{"formula": "RbAgZnS2", "sg": "C2/c", "xc": "DFT-PBEsol", "remark": "doubtful", "static k value": 13}